| crystal | symmetry | theory | result | measured |
|---|---|---|---|---|
| Ho2OsAl3 | P63/mmc | r²SCAN | density 8.87 g/cm³; energy above the convex hull of competing phases -53 meV per atom; D(EF) 0.50 per eV per atom | - |
| AsS | C2/m | r²SCAN+rVV10 | density 3.65 g/cm³; cohesive energy (E_coh) 3.17 eV per atom | AsS (α, P21/c): density = 3.5 g/cm³ (298 K) |
| K9Sr2Si3O12(NO3) | R3 | r²SCAN | density 2.77 g/cm³; energy above the convex hull of competing phases 44 meV per atom; cohesive energy (E_coh) 4.64 eV per atom | - |
| Li2CoN | Immm | GGA-PBEsol | density 3.31 g/cm³; energy above the convex hull of competing phases -23 meV per atom; D(EF) 0.39 per eV per atom | - |
| Al2RuO5 | #15 | r²SCAN | density 5.29 g/cm³; energy above the convex hull of competing phases 20 meV per atom; cohesive energy (E_coh) 5.96 eV per atom; D(EF) 0.16 per eV per atom | - |
| chalcopyrite zinc tin nitride | - | r²SCAN+rVV10 | density 6.59 g/cm³; cohesive energy (E_coh) 3.83 eV per atom | - |
| Ca4NiO5 | #166 | r²SCAN+U | density 3.92 g/cm³; energy above the convex hull of competing phases 40 meV per atom | - |
| HoMnB4 | #55 | r²SCAN | density 7.63 g/cm³; energy above the convex hull of competing phases -73 meV per atom; D(EF) 0.29 per eV per atom | - |
| NiMnTi2O6 | #146 | r²SCAN+U | density 4.84 g/cm³; energy above the convex hull of competing phases 30 meV per atom | - |
| Mo7Si3 | #131 | r²SCAN | density 8.66 g/cm³; energy above the convex hull of competing phases 95 meV per atom; cohesive energy (E_coh) 5.60 eV per atom; D(EF) 0.56 per eV per atom | - |
| La2PdIrO6 | #62 | r²SCAN | density 8.19 g/cm³; energy above the convex hull of competing phases 89 meV per atom; cohesive energy (E_coh) 5.83 eV per atom | - |
| PrCo2Al8 | #55 | r²SCAN | density 4.45 g/cm³; energy above the convex hull of competing phases -5 meV per atom; D(EF) 0.36 per eV per atom | - |